Simulation summary

* ordered In₀.₂Ga₀.₆Al₀.₂Sb [R3m]: PET-OMAD-S+D3(BJ) (machine-learned potential) (remark: without LO-TO splitting) highest Γ-point phonon frequency 329 1/cm
* TiMoN₂ [P3m1]: SevenNet-l3i5 (machine-learned potential) (remark: without LO-TO splitting) highest Γ-point phonon frequency 565 1/cm